Simulation summary

r²SCAN+rVV10 shifted to the HSE06 gap predicts that C13H9Cl2N5O2S in P-1, No. 2 has a n at 589 nm along the indicatrix axis 41° from the crystallographic c axis of 1.67, a n at 589 nm along the indicatrix axis 51° from the crystallographic c axis of 1.88 and a n(589 nm) at 22° from the a axis of 1.99.